DFT results

SevenNet-0 (machine-learned potential) gives a mercury-for-indium substitution (site 2 of 2) in Zn<sub>3</sub>In<sub>2</sub>Se<sub>6</sub> (R3) (1 in every 6 substituted) a substitution energy E<sub>sub</sub> of 1.19 eV.
r²SCAN predicts that a (11-20)-oriented Y<sub>4</sub>ZnC<sub>2</sub>Bi surface (P-6m2) (9.1-Å-thick slab) has an average DOS within approximately ±0.2 eV of the Fermi level of 0.258 states/eV per atom.
HSE12 gives a neutral zinc antisite on the copper site in Sc<sub>4</sub>Cu<sub>2</sub>ZnAl (R-3m) (32 atoms/cell) an average DOS within approximately ±0.4 eV of the Fermi level of 0.452 states/eV per atom.
r²SCAN gives Hg substituting for In (next to 2 Sb and 2 Te) in AgIn3Sb2Te2 (P-4m2) (1 in 12) a substitution energy E<sub>sub</sub> of 0.95 eV.